Calculated properties

At the r2SCAN+rVV10 level, SiH2(NHtBu)2 adsorbed on Si(111), with one H on each top Si atom (coverage 0.65 per nm², intact) shows a shortest nonbonded distance from adsorbate Si to surface H of 2.81 Å.